formula  symmetry  system  method  remark  result
Si-doped t-ZrO$_2$ (P42/nmc) at 6.25% of cation sites, with dopants filling successive neighbouring cation planes perpendicular to the polar-phase b axis  -  no external stress, supercell composition Zr$_{30}$Si$_2$O$_{64}$  r2SCAN+rVV10  not checked against measurements  shortest cell edge in the pseudocubic setting 5.069 angstrom; pseudocubic lattice parameter b$_{pc}$, with a$_{pc}$ ≤ b$_{pc}$ ≤ c$_{pc}$ 5.069 angstrom; longest pseudocubic axis 5.155 angstrom
reaction Mo(acac)* → Mo(CH3C(O)CC(CH3)O)* + H* on Mo(110)  -  acac: acetylacetonate  rev-vdW-DF2  this method puts whole depositions too far uphill  reaction energy for separately adsorbed reactants and products -0.36 eV
amorphous In-Ga-Zn-O (In:Ga:Zn = 3:1:1)  -  In atom (with a share of the trapped electrons; neighbours O at 2.17, 2.17, 2.18 and 2.40 Å; nearest metal Zn at 2.75 Å; 1.66 Å from the defect) at an O vacancy (charge 0; the missing O was bonded to 2 In and 2 Zn; nearest metals In at 1.7 Å, Zn at 2.1 Å, In at 2.2 Å, Zn at 2.6 Å and Ga at 3.2 Å)  LAK ΔSCF on r2SCAN geometries  not checked against measurements; a learned potential made the glass  In 3d BE shift vs. mean In BE of the defect-free film -0.27 eV
free pair of neutral yttrium and osmium atoms  -  energies in the center-of-mass system, collision at zero impact parameter, lowest state found  scalar-relativistic Hartree-Fock  not checked against measurements  r$_{min}$ at 300 eV 0.946 angstrom; r$_{min}$ at 1000 eV 0.708 angstrom; r$_{min}$ at 3000 eV 0.520 angstrom
InGaZnO$_4$  #10  W substituting for In, ordered cation arrangement, most stable geometry at each charge q  HSE  the supercell may bias an open shell's anisotropy; not checked against measurements  lowest principal value of the elastic dipole tensor for q = +2, E$_F$ = E$_{VBM}$ (positive = expansive) -6.1 eV; intermediate principal double-force moment of the defect (elastic dipole, positive = expansive), charge +2, Fermi level at the top of the valence band -1.5 eV; maximum eigenvalue of the elastic dipole tensor P$_{ij}$ for q = +2 and E$_F$ = E$_{VBM}$ (positive = expansive) 9.5 eV
EtSH adsorbed on amorphous SiO2 with 2.1 OSiMe3 and 2.1 OH per nm²  -  molecular adsorption, coverage 0.69 nm⁻²  r2SCAN+rVV10  distant slab atoms move, so it may depend on the cell's size; one small patch, and a learned potential made the glass; the surface is metastable, as it has a lower form  net atoms-in-molecules (Bader) charge on the adsorbate 0.05 e; vacuum-level change caused by the adsorbate -0.11 eV
freestanding (11$\bar{2}$0)-oriented film of wurtzite AlN (P63mc, 7 cation layers thick)  -  bare surfaces  r2SCAN+rVV10  not checked against measurements  average bond length of 3-fold coordinated surface N 1.81 angstrom; average Bader charge on surface N atoms bonded to 3 cations -2.34 e
β-phase Si$_3$N$_4$(0001) covered by 6.0 OH and 6.0 NH per nm²  -  reaction O-H* + MoO2Cl2 → O-MoO2Cl* + HCl at a full inhibitor layer of (dimethylamino)trimethylsilane (bound by SiMe3(NMe2) + H* → SiC3H9* + C2H7N; 2.0 per nm²), slab cell with a surface area of 1.50 nm²  optB88-vdW//r2SCAN+rVV10  not checked against measurements; from a constrained structure, not a true saddle; the slab has a lower form  apparent activation energy relative to the separated reactants 0.68 eV; activation energy E$_a$ referenced to the adsorbed state 1.14 eV
Si(100)-(2×1), with one OH and one H on each dimer, and every OH on the same side of the row  -  C atom (in C5H8O2; bonded to H and 2 C) of reacted acetylacetone (enol) (inserted into a surface Si-Si bond), coverage 0.85 per nm²  r2SCAN+rVV10  other products may be lower  bonded C–H distance 1.08 angstrom; length of the shortest carbon–carbon bond 1.34 angstrom; length of the longest carbon–carbon bond 1.50 angstrom; z − z(top heavy atom of the adsorbate-free surface) 0.9 angstrom
LiNbO3-type LiTaO$_3$  -  Ru substituting for Li  DD-RSH-CAM  less sure for a partly filled d or f shell; a charge may not be stable  (+/0) CTL above the VBM 5.71 eV; (+/0) CTL below the CBM 0.91 eV; (0/-) CTL above the VBM 5.78 eV; (0/-) CTL below the CBM 0.84 eV
clean InP(110)  -  surface In atom (bonded to 3 P, and to O of the adsorbate; 0.5 Å below the adsorbate-free surface's top heavy atom; one of 2 alike) beside the adsorbed product of the step MoO2Cl2 → MoO2Cl* + Cl*, θ = 0.68 nm⁻²  r2SCAN ΔSCF on r2SCAN+rVV10 geometries  its lab check passed, but had no case like this; its calibration, in a metal, may not carry over; the product may have lower forms  E$_B$(In 3d5/2) (adsorbate-free surface E$_{vac}$ = 0, calibrated to one experimental line) 449.27 eV
reaction IrH(PF3)4(g) + SiH3CH3(g) → IrSi(s) + 4 PF3(g) + 3/2 H2(g) + CH4(g)  -  -  optB88-vdW//rev-vdW-DF2  this method missed its lab check, putting depositions too far uphill  electronic energy of reaction 0.34 eV; Gibbs free energy change at 200 °C for gaseous reactants and products each at 1 bar -2.98 eV; Gibbs free energy change at 300 °C for gaseous reactants and products each at 1 bar -3.61 eV; Gibbs free energy change at 400 °C for gaseous reactants and products each at 1 bar -4.24 eV
an N vacancy near the interface of Al2O3 on GaN(0001)  -  3.5 Å into the GaN from interface 2, the N face, (000-1), of GaN against Al2O3, at a site bonded to 4 Ga  HSE  one site in one model; a metastable level; this method missed its lab check  position of the vertical 0 → -1 level above the top of the valence band of GaN 3.84 eV; E(q = -1, geometry of q = 0) − E(q = -1, relaxed geometry) 0.77 eV; position of the vertical -1 → 0 level above the top of the valence band of GaN 2.24 eV; E(q = 0, geometry of q = -1) − E(q = 0, relaxed geometry) 0.83 eV; offset ΔQ of the potential energy minima in the configuration coordinate diagram, 0/-1 3.1 amu^½ Å
diamond-cubic Ge  -  substitutional Si impurity next to a substitutional Sn impurity, at the measured lattice, charge 0, C3v symmetry, local vibrational mode: the highest of 2, 2-fold degenerate  GGA-PBEsol  -  harmonic mode frequency ω (64-site supercell, Brillouin zone sampled at one point) 388 1/cm
substitutional Ta on the W site in amorphous WSi$_2$  -  unweighted average over sites  PBEsol on r2SCAN geometries  not checked against measurements; a learned potential made the glass; sites were chosen for an easy hop of the host's atom  defect-pair binding energy with a neighbouring V_W (positive: attractive, negative: repulsive) -0.10 eV; migration barrier into a neighboring W vacancy 1.82 eV; activation energy of the vacancy hop relative to that of W itself (difference in barriers minus vacancy binding) -0.42 eV
Ti$_5$Si$_3$  #193  Zn solute, chemical potentials bounded by the elemental phases or spontaneous vacancy formation, competing compounds not considered  RPBE on r2SCAN geometries  not checked against measurements  activation energy for interstitial diffusion at equilibrium under Ti-rich conditions, referenced to the most stable site 2.52 eV; activation energy for interstitial diffusion at equilibrium under Si-rich conditions, referenced to the most stable site 1.78 eV
Si-doped tetragonal Hf$_{0.5}$Zr$_{0.5}$O$_2$ (P42/nmc) with 6.25% of the cation sites substituted  -  polar-phase (111) in-plane lattice, ε$_∥$ = +1%, this phase in its lowest-energy epitaxial orientation, single quasirandom Hf$_{15}$Zr$_{15}$Si$_2$O$_{64}$ supercell  DFT-LDA  not checked against measurements; the tetragonal cell is distorted, and is tetragonal only on average  shortest cell edge in the pseudocubic setting 4.990 angstrom; pseudocubic lattice parameter b$_{pc}$, with a$_{pc}$ ≤ b$_{pc}$ ≤ c$_{pc}$ 5.062 angstrom; longest pseudocubic axis 5.134 angstrom
gaseous AlMe2(NHMe)  -  name: dimethyl(methylamido)aluminium  binary-encounter-Bethe (BEB) theory on Hartree-Fock orbitals with an ωB97M-V threshold  not checked against measurements  total electron-impact ionization cross section Q$_{ion}$(70 eV) 14.3 Å²; total electron-impact ionization cross section Q$_{ion}$(100 eV) 13.8 Å²; total electron-impact ionization cross section Q$_{ion}$(200 eV) 10.8 Å²; total electron-impact ionization cross section Q$_{ion}$(500 eV) 6.21 Å²; total electron-impact ionization cross section Q$_{ion}$(1000 eV) 3.74 Å²
gas-phase dissociative ionization e⁻ + Ge(OMe)2 → Ge(OMe)⁺ + OCH3 + 2 e⁻  -  -  CCSD(T)//ωB97X-D3(BJ)  not checked against measurements  thermodynamic energy threshold E$_{thr}$ at 0 K 10.50 eV
free pair of neutral beryllium and hafnium atoms  -  lowest-energy state found, μ > 0 for Hf(δ+) polarity  scalar-relativistic r2SCAN  -  dipole moment at a separation of 0.45 Å 0.78 D; dipole moment at a separation of 0.5 Å 1.00 D; dipole moment at a separation of 0.6 Å 1.60 D; dipole moment at a separation of 0.7 Å 2.26 D; dipole moment at a separation of 0.8 Å 2.79 D; dipole moment at a separation of 0.9 Å 3.15 D
clean (0001)-oriented α-Al$_2$O$_3$ surface  -  As atom (bonded to 3 H, and to Al of the surface) of intact adsorbed AsH3, θ = 0.73 nm⁻²  PBEsol ΔSCF on r2SCAN+rVV10 geometries  its lab check passed, but had no case like this; its calibration, in a metal, may not carry over  E$_B$(As 3d5/2) (adsorbate-free surface E$_{vac}$ = 0, calibrated to one experimental line) 49.35 eV
alpha-GaN  -  Co substituting for Ga, charge -1, spin 3/2, about C3v symmetry, nucleus: Ga with 4 N at 1.94 to 1.95 Å, 5.17 Å from the atom with the most spin  r2SCAN on HSE06 geometries  -  e²qQ/h for ⁶⁹Ga -1.67 MHz; site spin magnetisation (Voronoi-cell integration) 0.001 electrons
rutile TiO2  -  (111) film clamped to the lattice of SnO2, space group Cc, the ideal rutile cell's axes a ≤ b  PBEsol on r2SCAN+rVV10 geometries  this method missed its lab check  high-frequency dielectric constant along a 6.38; ε$_∞$ (E ∥ b) 6.38; high-frequency dielectric constant along c 8.12
free pair of neutral silicon and hafnium atoms  -  lowest-energy state found, with respect to the isolated atoms  scalar-relativistic PBE0  not checked against measurements; lacks spin-orbit coupling, which matters here  V(r = 1.5 Å) 12.10 eV; V(r = 1.6 Å) 7.120 eV; V(r = 1.8 Å) 1.164 eV; V(r = 2 Å) -1.626 eV; V(r = 2.2 Å) -2.610 eV